First-principles data

Q: What does G0W0@r2SCAN give for BO5PSr [P3_1]?
A: The computed minimum direct gap minus fundamental gap from G0W0, excluding exciton binding is 0.00 eV.